Computed values

1. a free-standing (101) film of 12 cation layers cut from polar orthorhombic (Pca21) Hf0.5Zr0.5O2, polar axis c, Hf and Zr in alternate planes, with 1 × (OH⁻ added on the positive face and H⁺ added on the negative face) per 37 Å² cell: PBEsol on r2SCAN+rVV10 geometries (remark: not checked against measurements; sensitive to the arrangement of H) vacuum level offset ΔE_vac (positive polar face minus negative polar face) 0.35 eV